Computed values

Crystal & Symmetry & Method & Result \\
\hline
Cl5Hg2Pa & #139 & r²SCAN+rVV10 & 5d orbital population per Hg atom (occupied states) 10; centroid of the occupied Hg 5d PDOS (E_F = 0) -6.50 eV; 6d orbital population per Pa atom (occupied states) 2.3; 5f orbital population per Pa atom (occupied states) 1.7; centroid of the occupied Pa 5f PDOS (E_F = 0) -2.48 eV; 3p orbital population per Cl atom (occupied states) 5.3 \\
Al20Ti2Yb & #227 & r2SCAN meta-GGA & 5d orbital population per Yb atom (occupied states) 2.4; centroid of the occupied Yb 5d PDOS (E_F = 0) -3.57 eV; 4f orbital population per Yb atom (occupied states) 13.7; centroid of the occupied Yb 4f PDOS (E_F = 0) -0.74 eV; 3d orbital population per Ti atom (occupied states) 3.4; centroid of the occupied Ti 3d PDOS (E_F = 0) -2.00 eV \\
BaP3Pt2 & #14 & r2SCAN meta-GGA & 5p orbital population per Ba atom (occupied states) 6.0; Ba 5p-band center vs. VBM (occupied states) -13.65 eV; 5d orbital population per Pt atom (occupied states) 8.9; Pt 5d-band center vs. VBM (occupied states) -3.70 eV; 3p orbital population per P atom (occupied states) 3.8; P 3p-band center vs. VBM (occupied states) -3.97 eV \\
AlAuGaZr & #47 & r2SCAN meta-GGA & 4p orbital population per Ga atom (occupied states) 2.3; centroid of the occupied Ga 4p PDOS (E_F = 0) -3.45 eV; 3p orbital population per Al atom (occupied states) 2.1; centroid of the occupied Al 3p PDOS (E_F = 0) -3.72 eV \\
LaNi10Y & #47 & r2SCAN meta-GGA & 5d orbital population per La atom (occupied states) 2.6; centroid of the occupied La 5d PDOS (E_F = 0) -2.91 eV; 4f orbital population per La atom (occupied states) 0.3; centroid of the occupied La 4f PDOS (E_F = 0) -1.85 eV; 4d orbital population per Y atom (occupied states) 2.3; centroid of the occupied Y 4d PDOS (E_F = 0) -2.84 eV \\
O4PbTe & #15 & r2SCAN meta-GGA & 6s orbital population per Pb atom (occupied states) 1.8; Pb 6s-band center vs. VBM (occupied states) -4.82 eV; 6p orbital population per Pb atom (occupied states) 0.9; Pb 6p-band center vs. VBM (occupied states) -3.12 eV; 5s orbital population per Te atom (occupied states) 0.7; Te 5s-band center vs. VBM (occupied states) -9.94 eV \\
CLaMoSi2W & #47 & r2SCAN meta-GGA & 5d orbital population per La atom (occupied states) 2.2; centroid of the occupied La 5d PDOS (E_F = 0) -3.40 eV; 4f orbital population per La atom (occupied states) 0.2; centroid of the occupied La 4f PDOS (E_F = 0) -1.73 eV; 5d orbital population per W atom (occupied states) 5.0; centroid of the occupied W 5d PDOS (E_F = 0) -3.21 eV \\
Ca2CuFeO3Se & #129 & r2SCAN meta-GGA & 4p orbital population per Se atom (occupied states) 5.1; Se 4p-band center vs. VBM (occupied states) -3.68 eV \\
C8H18N2O12Se2V2 & P-1 & r²SCAN+U+rVV10 & 2p orbital population per C atom (occupied states) 2.7; C 2p-band center vs. VBM (occupied states) -6.19 eV; 2p orbital population per O atom (occupied states) 4.7; O 2p-band center vs. VBM (occupied states) -3.95 eV; 4p orbital population per Se atom (occupied states) 2.1; Se 4p-band center vs. VBM (occupied states) -5.95 eV \\
EuK2O3 & #15 & r2SCAN meta-GGA & 3p orbital population per K atom (occupied states) 6.0; K 3p-band center vs. VBM (occupied states) -12.48 eV; 5d orbital population per Eu atom (occupied states) 1.3; Eu 5d-band center vs. VBM (occupied states) -2.08 eV; 4f orbital population per Eu atom (occupied states) 6.1; Eu 4f-band center vs. VBM (occupied states) -1.26 eV \\
Sr2ScHfAs4 & P2/m & r²SCAN+rVV10 & 3d orbital population per Sc atom (occupied states) 1.7; 5d orbital population per Hf atom (occupied states) 2.7; 4s orbital population per As atom (occupied states) 1.7; centroid of the occupied As 4s PDOS (E_F = 0) -9.83 eV; 4p orbital population per As atom (occupied states) 4.3; centroid of the occupied As 4p PDOS (E_F = 0) -1.72 eV \\
Nb2CBi2 & R-3m & r²SCAN+rVV10 & 6p orbital population per Bi atom (occupied states) 3.2; centroid of the occupied Bi 6p PDOS (E_F = 0) -2.96 eV \\
Hf3Nb2Sn3 & #193 & r2SCAN meta-GGA & 5d orbital population per Hf atom (occupied states) 3.1; centroid of the occupied Hf 5d PDOS (E_F = 0) -2.14 eV; 4d orbital population per Nb atom (occupied states) 4.4; centroid of the occupied Nb 4d PDOS (E_F = 0) -2.22 eV; 5s orbital population per Sn atom (occupied states) 1.2; centroid of the occupied Sn 5s PDOS (E_F = 0) -8.51 eV \\
Ga7InN8 & #8 & r2SCAN meta-GGA & 4p orbital population per Ga atom (occupied states) 1.0; Ga 4p-band center vs. VBM (occupied states) -3.36 eV; 2p orbital population per N atom (occupied states) 4.2; N 2p-band center vs. VBM (occupied states) -2.78 eV \\
C11H21AlO6 & #2 & r²SCAN+rVV10 & 2p orbital population per O atom (occupied states) 4.4; O 2p-band center vs. VBM (occupied states) -4.50 eV \\
AsLa6P3Se2 & #12 & r²SCAN+rVV10 & 5d orbital population per La atom (occupied states) 2.0; 4f orbital population per La atom (occupied states) 0.2; centroid of the occupied La 4f PDOS (E_F = 0) -2.28 eV; 4s orbital population per As atom (occupied states) 1.5; centroid of the occupied As 4s PDOS (E_F = 0) -10.28 eV; 4p orbital population per As atom (occupied states) 3.8 \\
Mo3O12Rb2Se & #173 & r2SCAN meta-GGA & 4p orbital population per Rb atom (occupied states) 6.0; Rb 4p-band center vs. VBM (occupied states) -8.61 eV; 4d orbital population per Mo atom (occupied states) 3.4; Mo 4d-band center vs. VBM (occupied states) -4.09 eV; 4p orbital population per Se atom (occupied states) 2.1; Se 4p-band center vs. VBM (occupied states) -4.19 eV \\
Al3Ir2Sr & #63 & r2SCAN meta-GGA & 5d orbital population per Ir atom (occupied states) 8.3; centroid of the occupied Ir 5d PDOS (E_F = 0) -2.99 eV; 3p orbital population per Al atom (occupied states) 2.3; centroid of the occupied Al 3p PDOS (E_F = 0) -3.39 eV \\
Co2O9Sr3W & #12 & r²SCAN+U & 3d orbital population per Co atom (occupied states) 6.8; Co 3d-band center vs. VBM (occupied states) -4.79 eV; 5d orbital population per W atom (occupied states) 3.0; W 5d-band center vs. VBM (occupied states) -4.97 eV; 2p orbital population per O atom (occupied states) 5.1; O 2p-band center vs. VBM (occupied states) -2.72 eV \\
C12H12Ag2CoN8 & #114 & r²SCAN+rVV10 & 4d orbital population per Ag atom (occupied states) 9.7; Ag 4d-band center vs. VBM (occupied states) -3.12 eV; 3d orbital population per Co atom (occupied states) 7.3; Co 3d-band center vs. VBM (occupied states) -1.83 eV; 2p orbital population per C atom (occupied states) 2.7; C 2p-band center vs. VBM (occupied states) -5.36 eV \\
BiPu3Se8Tl3 & #166 & r²SCAN+rVV10 & 6d orbital population per Pu atom (occupied states) 2.2; 5f orbital population per Pu atom (occupied states) 5.2; centroid of the occupied Pu 5f PDOS (E_F = 0) -1.19 eV; 4p orbital population per Se atom (occupied states) 4.4; centroid of the occupied Se 4p PDOS (E_F = 0) -2.45 eV \\
CoSnTm & #62 & r2SCAN meta-GGA & 5d orbital population per Tm atom (occupied states) 2.2; centroid of the occupied Tm 5d PDOS (E_F = 0) -2.32 eV; 3d orbital population per Co atom (occupied states) 7.8; centroid of the occupied Co 3d PDOS (E_F = 0) -2.11 eV; 5s orbital population per Sn atom (occupied states) 1.3; centroid of the occupied Sn 5s PDOS (E_F = 0) -8.04 eV \\
AuMoPd2 & #160 & r2SCAN meta-GGA & 4d orbital population per Mo atom (occupied states) 5.1; centroid of the occupied Mo 4d PDOS (E_F = 0) -2.75 eV; 4d orbital population per Pd atom (occupied states) 9.2; centroid of the occupied Pd 4d PDOS (E_F = 0) -3.13 eV; 5d orbital population per Au atom (occupied states) 9.7; centroid of the occupied Au 5d PDOS (E_F = 0) -4.37 eV \\
Ba4Bi3InO12 & Im-3m & r2SCAN meta-GGA & 5p orbital population per Ba atom (occupied states) 5.9; centroid of the occupied Ba 5p PDOS (E_F = 0) -12.65 eV; 6s orbital population per Bi atom (occupied states) 1.2; centroid of the occupied Bi 6s PDOS (E_F = 0) -9.50 eV; 6p orbital population per Bi atom (occupied states) 1.1; centroid of the occupied Bi 6p PDOS (E_F = 0) -5.55 eV \\
C12H6CdF2N2O4 & #15 & r²SCAN+rVV10 & 4d orbital population per Cd atom (occupied states) 10; Cd 4d-band center vs. VBM (occupied states) -5.87 eV; 2p orbital population per C atom (occupied states) 2.5; C 2p-band center vs. VBM (occupied states) -5.09 eV; 2p orbital population per O atom (occupied states) 4.8; O 2p-band center vs. VBM (occupied states) -2.58 eV \\
AgBa2Ga3Pt4 & #115 & r2SCAN meta-GGA & 4s orbital population per Ga atom (occupied states) 1.4; centroid of the occupied Ga 4s PDOS (E_F = 0) -6.55 eV; 4p orbital population per Ga atom (occupied states) 2.3; centroid of the occupied Ga 4p PDOS (E_F = 0) -3.30 eV \\
HfN8Sc4Zr3 & #166 & r2SCAN meta-GGA & 2p orbital population per N atom (occupied states) 4.2; centroid of the occupied N 2p PDOS (E_F = 0) -4.78 eV \\
C26H29HgNO3 & #1 & r²SCAN+rVV10 & 2p orbital population per C atom (occupied states) 2.8; C 2p-band center vs. VBM (occupied states) -5.27 eV; 2p orbital population per O atom (occupied states) 4.2; O 2p-band center vs. VBM (occupied states) -4.80 eV \\
Cu3Ga2Y & #65 & r2SCAN meta-GGA & 4d orbital population per Y atom (occupied states) 2.2; centroid of the occupied Y 4d PDOS (E_F = 0) -2.42 eV; 3d orbital population per Cu atom (occupied states) 9.7; centroid of the occupied Cu 3d PDOS (E_F = 0) -3.38 eV; 4s orbital population per Ga atom (occupied states) 1.1; centroid of the occupied Ga 4s PDOS (E_F = 0) -7.18 eV \\
AgGa2Rh2 & #127 & r2SCAN meta-GGA & 4p orbital population per Ga atom (occupied states) 2.1; centroid of the occupied Ga 4p PDOS (E_F = 0) -3.87 eV \\
InLa8Zn2 & #12 & r2SCAN meta-GGA & 5s orbital population per In atom (occupied states) 1.2; centroid of the occupied In 5s PDOS (E_F = 0) -5.31 eV; 5p orbital population per In atom (occupied states) 2.1; centroid of the occupied In 5p PDOS (E_F = 0) -1.34 eV \\
Br6Li2Ru & #162 & r²SCAN+rVV10 & 4d orbital population per Ru atom (occupied states) 6.5; Ru 4d-band center vs. VBM (occupied states) -3.23 eV; 4p orbital population per Br atom (occupied states) 5.4; Br 4p-band center vs. VBM (occupied states) -2.46 eV \\